First-principles data

At the r²SCAN on r²SCAN+rVV10 geometries level, a surface Hf atom (bonded to 7 O; 1.8 Å below the adsorbate-free surface's top heavy atom) beside intact adsorbed TaF5 on HfO2(-111) (monoclinic, hydroxylated, 2.3 terminal OH nm⁻² + 2.3 bridging OH nm⁻²) (adsorption density 0.76 nm⁻²) (remark: partly dissociated, with a bond stretched by over 18%; a bond of the surface opens) shows a ground-state Bader charge of Hf of 2.66 e and a Bader charge of Hf with the core hole (hole charge included) of 2.82 e.

At the TASK level, V_O near the SiO2/Si(001) interface (at a depth of 3.1 Å in amorphous SiO2 from interface 2, 2-fold coordinated by Si) (remark: one site in one model; one charge is only metastable; the carrier is trapped on other atoms nearby; its rebonding leaves an atom further out short of a bond; the defect moves or rebonds away from this site; not converged with the cell's size; the same calculation in HSE06 missed its lab check) shows a (+2/+1) charge transition level above the Si VBM of -0.69 eV.

At the transition-state theory with Eckart tunneling on PW6B95-D3(BJ)//ωB97X-D3(BJ) level, the gas-phase ligand exchange NbCp(CO)4 + AlCl3 → NbCl(CO)4 + AlCpCl2 (remark: not checked against measurements; in ωB97M-V at 300 °C it's limited by the products' separation, so only an upper bound; one step's saddle wasn't found in DFT) shows a base-10 logarithm of the limiting high-pressure rate constant k∞ in cm³ molecule⁻¹ s⁻¹ at 100 °C of -29.7, a base-10 logarithm of the limiting high-pressure rate constant k∞ in cm³ molecule⁻¹ s⁻¹ at 200 °C of -25.2, a base-10 logarithm of the limiting high-pressure rate constant k∞ in cm³ molecule⁻¹ s⁻¹ at 300 °C of -22.3 and a base-10 logarithm of the limiting high-pressure rate constant k∞ in cm³ molecule⁻¹ s⁻¹ at 400 °C of -20.3.

According to ωB97M-V//ωB97X-D3(BJ), gaseous Mn(OH)(acac) (name: (acetylacetonato)(hydroxo)manganese) (remark: spin-contaminated) has an anion relaxation energy (E_relaxed − E_neutral geometry) of -0.24 eV.

According to HSE06 ΔSCF on r²SCAN+rVV10 geometries, a surface O atom (bonded to 3 La, and to Al of the adsorbate; 0.3 Å below the adsorbate-free surface's top heavy atom; one of 2 alike) beside the adsorbed product of the step O-H* + O-AlMe(OiPr)* → (O)2Al(OiPr)* + CH4 (earlier: AlMe2(OiPr) monomer binds at O-H and loses Me as CH4) on hydroxylated hexagonal La2O3(0001), with 10.0 OH per nm² (coverage 0.83 per nm²) (remark: its lab check passed, but had no case like this; one of several forms of this termination; the surface is metastable, as it has a lower form; the substrate's O line converged slowly; the product may have lower forms; a little less sure, as it converged slowly) has an O 1s relative binding energy (substrate line set to zero) of 0.65 eV.

According to r²SCAN+rVV10 on rescaled rev-vdW-DF2 geometries, the H_Si defect 1.9 Å beneath the Co/Si-terminated (110) surface of CoSi2 (remark: the same calculation in rev-vdW-DF2 missed its lab check on pure metals) has a substitutional energy of H in place of Si (H from ½ H2 gas, Si to bulk Si) of 1.75 eV and a segregation energy relative to the equivalent site 3.8 Å below the surface (negative if this site is favored) of -0.45 eV.

According to LAK on r²SCAN geometries, an O atom (bonded to 1 In, 1 Ga and 1 Zn; 3.79 Å from the defect) at an O vacancy with one H 3.4 Å away (charge -1; as H on metal; the missing O was bonded to 2 In, 1 Ga and 1 Zn; the metals nearest to the vacant site are In at 1.5 Å, In at 1.8 Å, In at 2.6 Å, In at 2.8 Å and Ga at 3.4 Å) in amorphous In-Ga-Zn oxide (In:Ga:Zn = 2:3:1) (remark: such values missed their lab check; a learned potential made the glass; metals trap two of the electrons, and in HSE06 such forms are almost never as stable as charge +1) has an oxygen-17 quadrupolar coupling C_Q of -4.40 MHz.

At the r²SCAN with a full core hole level, an O atom (neighbours Zn at 1.91 Å (which has 4 O), In at 2.08 Å (6 O), In at 2.12 Å (5 O)) in a-In-Zn-O (cation ratio In:Zn = 2:1) (quenched structure 1, no defects, broadening of 1 eV, energy axis shifted so the ZnO peak matches experiment) (remark: such values missed their lab check; a learned potential made the glass) shows an O K-edge onset energy (σ = 0.25 Mb) of 531.48 eV, an O K-edge XAS intensity-weighted average energy (IWAE, 528–548 eV) of 538.12 eV, an O K-edge XAS peak position (1st of 3 peaks) of 534.2 eV, an O K-edge photoabsorption peak location (no. 2 of 3) of 538.5 eV and an E_peak (O K-edge absorption, peak 3 of 3) of 543.6 eV.

At the r2SCAN level, diffusion of the pair of substitutional Cl and a vacancy on Al sites along the Σ11 (113)[1-10] symmetric tilt grain boundary in L12 Al3Sc (remark: not checked against measurements) shows a segregation energy referenced to the identical defect in bulk Al3Sc (negative values favor segregation) of -1.08 eV.

At the HSE06 on r²SCAN geometries level, a Ga atom (bonded to 5 O; 3.70 Å from the defect) at an O vacancy with one H 4.4 Å away (charge +1; as H on metal; the missing O was bonded to 2 Ga and 1 Zn; the metals nearest to the vacant site are Ga at 1.8 Å, Ga at 2.0 Å, Zn at 2.7 Å, Zn at 2.9 Å and Zn at 3.2 Å) in a-InGaZnO4 model prepared by cooling at 3 K/ps (remark: such values missed their lab check; a learned potential made the glass) shows a ⁷¹Ga quadrupole coupling constant (C_Q) of 18.5 MHz.

According to PBEsol ΔSCF on r²SCAN+rVV10 geometries, a surface Ti atom (bonded to 5 O, and to Si of the adsorbate; 1.2 Å below the adsorbate-free surface's top heavy atom) beside the adsorbed product of the step Si2Cl6 → SiCl3* + SiCl3* (SiCl3 = trichlorosilyl) on bare TiO2 rutile (110) surface (adsorption density 0.87 nm⁻²) (remark: its lab check passed, but had no case like this; its calibration, in a metal, may not carry over; the product may have lower forms; less sure for a transition metal in a compound) has a Ti 2p3/2 BE (vs. E_vac of the adsorbate-free surface, one-point calibration to experiment) of 462.89 eV.

According to PBEsol on HSE06 geometries, Sb_C in cubic diamond (C) (charge 0, spin 1/2, about C3v symmetry, nucleus: C with 4 C at 1.53 to 1.57 Å, 2.97 Å from the atom with the most spin, mean of 3 alike) (remark: the cell is far too small for this state) has a ¹³C Fermi contact term a of 35.6 MHz, a dipolar ¹³C hyperfine coupling constant T (A∥ = a_iso + 2T) of 0.76 MHz and a Voronoi spin population of the atom of 0.012 electrons.

At the PBEsol on HSE06 geometries level, an Ag_Zn-N_O pair in wurtzite ZnO (charge +3, spin 1/2, about Cs symmetry, nucleus: Ag with 2 O at 2.00 Å and 1 N at 2.04 Å, part of the defect, 2.04 Å from the atom with the most spin) (remark: transition-metal guests' couplings missed their lab check; the orbital term is left out, and may be large) shows a silver-107 anisotropic hyperfine interaction parameter b (with A∥ = a + 2b) of 0.76 MHz.

According to PBEsol, the band of the symmetric C-H stretch of CH3 bonded to N (the higher in wavenumber of 2 such; one mode per cell) at the reacting site after the step N-H* + Hf(NMe2)4 → N-Hf(NMe2)3* + HNMe2 on amorphous Si3N4 surface carrying 4.3 × 10¹⁴ NH2/cm² and 4.3 × 10¹⁴ NH/cm² (lateral cell size 1.2 nm²) (remark: not checked against measurements; one small patch, and a learned potential made the glass; the product may have lower forms) has an integrated IR absorption intensity per cell, polarised along the surface normal of 30 km/mol.

According to HSE06 ΔSCF, a Ga atom (bonded to 1 O at 1.84 Å, 2 N at 2.00 to 2.03 Å and 1 Ga at 2.61 Å; 1.8 Å from the defect's centre; 0.8 Å into the GaN from the interface) at an N vacancy (charge -1; 0.6 Å into the GaN from the interface) in a stack of SiO2-covered GaN(1-100) (remark: atoms' shifts narrowly missed their lab check; one small model of the interface) has an EB(Ga 2p, with defect) − EB(Ga 2p, same atom without defect) of -1.17 eV.

At the r²SCAN molecular dynamics level, the recoil ejection of H from the surface of hydroxylated MgO(111), with 13.1 bridging OH per nm² (single recoil event of 5.644 eV, outermost H knocked outward at 0° to the surface normal, 1 H-O bond to the substrate, 0.91 nm² supercell at 0 K) shows a maximum restoring force on the H atom of 6.30 eV/Å, a displacement of H along the outward surface normal at the maximum restoring force of 0.35 angstrom, a trajectory angle to the surface normal upon detachment of the hydrogen of 1 °, a lateral kinetic energy of the H atom as it clears the surface of 0.00 eV, an instantaneous kinetic energy of the substrate atoms as the H breaks clear of 0.07 eV and a maximum atomic displacement in the slab as the H atom clears the surface of 0.17 angstrom.

According to r2SCAN, an In atom (with a share of the trapped electrons; neighbours O at 2.06, 2.14, 2.26 and 2.35 Å; nearest metal Ga at 2.60 Å; 3.8 Å from the defect) at interstitial H (charge -1; as a hydroxyl; nearest metals Zn at 2.3 Å, Zn at 2.4 Å, Zn at 2.6 Å, Ga at 2.8 Å and Ga at 3.5 Å) in amorphous InGaZnO_x (In/Ga/Zn molar ratio 1/2/1) (remark: not checked against measurements; a learned potential made the glass; metals trap two of the electrons, and in HSE06 such forms are almost never as stable as charge +1; includes a lasting rearrangement of the glass; without the cell's charged background, about 0.2 eV higher per unit of positive charge; with the core hole its sign may differ) has an In 1s BE shift (initial state only) vs. mean In BE of the defect-free film of 0.17 eV and an In 1s binding energy shift in the initial-state approximation, relative to the same atom without the defect of 0.25 eV.

According to r²SCAN+rVV10, a RuO2(101)/PbZr0.5Ti0.5O3(001)/RuO2(101) capacitor (P4mm film, O-terminated electrodes) under short-circuit conditions (11 cation planes thick, ending in (Zr,Ti)O2, ordered alloy, rutile RuO2 strained to fit the film, abrupt single-domain model) (remark: not checked against measurements; the electrode is strained by up to 5.5%; an electrode reconstructed) has a zero-field polarization Pz of the local structure in the middle of the film of 66.1 μC/cm² and a relative change in out-of-plane lattice spacing from bulk to film center at the same in-plane lattice of -1.6 %.

At the LAK on r²SCAN geometries level, an O atom (bonded to 3 In and 1 Zn; 3.82 Å from the defect) at an O vacancy (charge 0; the missing O was bonded to 3 In and 1 Zn; nearest metals In at 1.7 Å, Zn at 1.8 Å, In at 2.1 Å, In at 2.6 Å and Zn at 3.5 Å) in amorphous InGaZnO_x (In/Ga/Zn molar ratio 2/1/2) (remark: such values missed their lab check; a learned potential made the glass) shows an oxygen-17 quadrupolar coupling C_Q of 1.93 MHz.

According to LAK ΔSCF on r²SCAN geometries, an O atom (neighbours Zn at 2.01 Å (which has 4 O), Zn at 2.01 Å (5 O), In at 2.14 Å (6 O), In at 2.22 Å (6 O); 3.49 Å from the defect) at an O vacancy holding one H (charge +1; as H on metal; the missing O was bonded to 2 In and 2 Zn; nearest metals Zn at 1.9 Å, In at 2.1 Å, In at 2.2 Å, Zn at 2.7 Å and Zn at 3.4 Å) in a-In-Zn-O (cation ratio In:Zn = 1:2) (remark: not checked against measurements; a learned potential made the glass; includes a lasting rearrangement of the glass; without the cell's charged background, about 0.2 eV higher per unit of positive charge) has an O 1s core-level binding energy shift relative to the O average in the defect-free film of -0.23 eV.

According to DD-PBE0 on HSE06 geometries, a Va_O-Va_O pair in zircon-type ZrSiO4 (charge +1, spin 1/2, about C2v symmetry, nucleus: Si with 4 O at 1.63 to 1.65 Å, 5.47 Å from the atom with the most spin, mean of 2 alike) has a Voronoi spin population of the atom of 0.003 electrons.

According to r²SCAN+rVV10, the band of the bend of SiH bonded to three Si (4 modes per cell) beside the reacting site before the step Ge2H6(g) → GeH3* + GeH3* (at two bonded surface atoms (bare Ge and bare Ge)) on otherwise H-terminated Si(110) (lateral cell size 1.3 nm²) has a lowest harmonic frequency in the band of 617 1/cm and a position of the band's highest-lying mode in the harmonic approximation of 635 1/cm.

At the r²SCAN+rVV10 level, antipolar o-ZrO2 (Pbca) with 12.5% Sc cation substitution compensated by 3.12% vacancies on the O sublattice (lattice-matched to the polar phase's (111) plane under -2% biaxial strain, own minimum-energy orientation, cation disorder from a single Zr28Sc4O62 SQS) shows a cell volume normalized per cation site of 32.90 Å³ and a mean in-plane stress (tensile positive) of -7.3 GPa.

According to transition-state theory on PBEsol with r²SCAN+rVV10's prefactor, a single Au adatom on Al(111) under 3% of biaxial compression (remark: not checked against measurements; the prefactor is assumed, and may be tenfold off) has a kex per path, adatom ↔ surface atom (T = 25 °C) of 1500 s⁻¹, a kex per path, adatom ↔ surface atom (T = 100 °C) of 92000 s⁻¹, a kex per path, adatom ↔ surface atom (T = 250 °C) of 1e+07 s⁻¹ and a kex per path, adatom ↔ surface atom (T = 400 °C) of 1.4e+08 s⁻¹.